Simulation summary

Compound; Symmetry; Theory; Remark; ΔE_f [eV per atom]; experiment
SrWF6; P312, no. 149; DFT (LDA); -; -3.04; -
Ag2CdSnS4; I-42m; LAK; doubtful: it includes the strain energy of another functional's geometry; -0.57; Ag2CdSnS4 (phase not stated): formation enthalpy -383.3 kJ/mol (298 K)